compound & space group & system & theory & remark & result \\
\hline
chalcopyrite magnesium silicon arsenide & No. 122 & +1.6% equibiaxial strain in (100), other strain components zero & PET-OMAD-S+D3(BJ) (machine-learned potential) & - & strain energy 4.846 meV per atom; average of the two in-plane principal stresses (tension taken as positive) 2.068 GPa \\
tetragonal AgCuAl$_{2}$Te$_{4}$ & No. 82 & (100) in-plane biaxial strain of +1% & r²SCAN & - & strain energy 1.124 meV per atom; average of the two in-plane principal stresses (tension taken as positive) 0.615 GPa \\
tetragonal ordered Cd$_{0.2}$Hg$_{0.4}$Zn$_{0.4}$Se & No. 119 & (001) in-plane biaxial strain of +1% & PET-OMat-S (machine-learned potential) & - & strain energy 0.856 meV per atom; average of the two in-plane principal stresses (tension taken as positive) 0.494 GPa \\
AlAs (aluminum arsenide) & - & (111) in-plane biaxial strain of +0.5% & PBEsol & - & strain energy 0.541 meV per atom; average of the two in-plane principal stresses (tension taken as positive) 0.779 GPa \\
hexagonal Ba$_{2}$Zn$_{2}$SiPb & No. 187 & +0.75% shear, axes [1-100] and [11-20] & PET-OMat-S (machine-learned potential) & - & strain energy 0.101 meV per atom; σ$_{shear}$ 0.152 GPa \\
hexagonal RbBrF$_{2}$ & No. 194 & (0001) in-plane biaxial strain of -1% & revTPSS & - & strain energy 1.064 meV per atom; average of the two in-plane principal stresses (tension taken as positive) -0.178 GPa \\
tetragonal BiCuSeO & No. 129 & (001) in-plane biaxial strain of +0.75% & PET-OMAD-S (machine-learned potential) & - & strain energy 0.834 meV per atom; average of the two in-plane principal stresses (tension taken as positive) 1.008 GPa \\
AgCu2PS4 & Pmn21 & -0.8% biaxial strain in the (001) plane & PBEsol+D3 & - & strain energy 1.098 meV per atom; average of the two in-plane principal stresses (tension taken as positive) -1.238 GPa \\
rhombohedral Ca$_{2}$AuO$_{2}$Br & No. 166 & -4.5% equibiaxial strain in (0001), other strain components zero & r²SCAN & - & strain energy 42.36 meV per atom; average of the two in-plane principal stresses (tension taken as positive) -8.387 GPa \\
tetragonal LiLa$_{2}$AuO$_{2}$Se$_{2}$ & No. 115 & +2.4% equibiaxial strain in (001), other strain components zero & r2SCAN+D3(BJ)-ATM & - & strain energy 12.85 meV per atom; average of the two in-plane principal stresses (tension taken as positive) 4.240 GPa \\
HgCd3O4 & Pmmm & +3% uniaxial strain along [010], other dimensions held & optB88-vdW & - & strain energy 5.852 meV per atom; tension-positive uniaxial stress 4.591 GPa \\
orthorhombic ordered AlP$_{0.5}$As$_{0.25}$Sb$_{0.25}$ & No. 38 & +1.5% equibiaxial strain in (001), other strain components zero & LDA & - & strain energy 5.186 meV per atom; average of the two in-plane principal stresses (tension taken as positive) 2.405 GPa \\
zircon-type hafnium orthosilicate & - & (001) in-plane biaxial strain of +3% & LDA & - & strain energy 23.54 meV per atom; average of the two in-plane principal stresses (tension taken as positive) 11.57 GPa \\
In2Ga2PAs3 & R3m & +3% biaxial strain in the (10-10) plane & PET-OMAD-S (machine-learned potential) & - & strain energy 15.30 meV per atom; average of the two in-plane principal stresses (tension taken as positive) 3.197 GPa \\
trigonal InAlWO6 & P-31c & +3% (0001) biaxial strain & SCAN+rVV10 & - & strain energy 22.15 meV per atom; average of the two in-plane principal stresses (tension taken as positive) 11.02 GPa \\
monoclinic ordered PbS$_{0.25}$Se$_{0.5}$Te$_{0.25}$ & No. 10 & (001) in-plane biaxial strain of +0.8% & BEEF-vdW & - & strain energy 0.763 meV per atom; average of the two in-plane principal stresses (tension taken as positive) 0.502 GPa \\
rhombohedral Ca$_{3}$Sb$_{2}$S$_{4}$Te$_{2}$ & No. 166 & (0001) in-plane biaxial strain of -0.75% & MACE-MPA-0+D3(BJ) (machine-learned potential) & - & strain energy 0.816 meV per atom; average of the two in-plane principal stresses (tension taken as positive) -0.680 GPa \\
MgO (magnesia) & - & +4.5% shear, axes [001] and [110] & PBEsol+D3(BJ) & - & strain energy 8.944 meV per atom; σ$_{shear}$ 6.600 GPa \\
LaSe2 & Immm & +1.5% biaxial strain in the (010) plane & optB88-vdW & - & strain energy 3.111 meV per atom; average of the two in-plane principal stresses (tension taken as positive) 1.086 GPa \\
rhombohedral In$_{5}$Ga$_{2}$Sb$_{3}$As$_{4}$ & No. 160 & uniaxial strain ε = -1.2% along [0001] & r2SCAN+D3(BJ) & - & strain energy 1.242 meV per atom; tension-positive uniaxial stress -1.135 GPa \\
InAlSb2 & P-4m2 & -1% biaxial strain in the (001) plane & PBEsol & - & strain energy 1.576 meV per atom; average of the two in-plane principal stresses (tension taken as positive) -0.715 GPa \\
cubic stannic oxide & No. 205 & uniaxial [111] strain of +1%, laterally clamped & N12 & - & strain energy 1.033 meV per atom; tension-positive uniaxial stress 3.632 GPa \\
GaN (gallium(III) nitride) & - & +3% equibiaxial strain in (11-20), other strain components zero & LDA & - & strain energy 28.43 meV per atom; average of the two in-plane principal stresses (tension taken as positive) 12.70 GPa \\
Al2Ga2SbAs3 & Pmm2 & +1.5% biaxial strain in the (001) plane & LDA & - & strain energy 3.388 meV per atom; average of the two in-plane principal stresses (tension taken as positive) 1.529 GPa \\
tetragonal RuIn$_{3}$ & No. 136 & (110) in-plane biaxial strain of -1.2% & PET-OMat-S (machine-learned potential) & - & strain energy 3.308 meV per atom; average of the two in-plane principal stresses (tension taken as positive) -1.937 GPa \\
orthorhombic TaPt & No. 51 & uniaxial strain ε = +2% along [001] & EAM (force field) & doubtful: it relaxed to a cell whose proportions differ from the given one's by over 8% & strain energy 2.581 meV per atom; tension-positive uniaxial stress 2.431 GPa \\
orthorhombic ordered Ga$_{0.8}$Al$_{0.2}$P$_{0.8}$As$_{0.2}$ & No. 44 & (010) in-plane biaxial strain of +1.6% & GFN1-xTB (tight binding) & - & strain energy 4.805 meV per atom; average of the two in-plane principal stresses (tension taken as positive) 2.104 GPa \\
Cu2CdGeSeTe3 & Cm & -1.5% biaxial strain in the (001) plane & r²SCAN & - & strain energy 2.511 meV per atom; average of the two in-plane principal stresses (tension taken as positive) -1.002 GPa \\
trigonal BaHfV$_{2}$O$_{8}$ & No. 164 & (10-10) in-plane biaxial strain of +1% & r²SCAN & - & strain energy 1.071 meV per atom; average of the two in-plane principal stresses (tension taken as positive) 1.030 GPa \\
L12 Ag$_{3}$In & - & +2.25% shear, axes [001] and [110] & PBEsol & doubtful & strain energy 0.207 meV per atom \\
trigonal SnHgS$_{2}$ & No. 156 & uniaxial [11-20] strain of +1.5%, laterally clamped & r2SCAN+SOC & doubtful: it relaxed to a cell whose proportions differ from the given one's by over 8% & strain energy 1.565 meV per atom; tension-positive uniaxial stress 1.168 GPa \\
TiSi2C3 & I-4m2 & +1.5% uniaxial strain along [001], other dimensions held & MACE-MPA-0+D3(BJ) (machine-learned potential) & - & strain energy 1.864 meV per atom; tension-positive uniaxial stress 3.556 GPa \\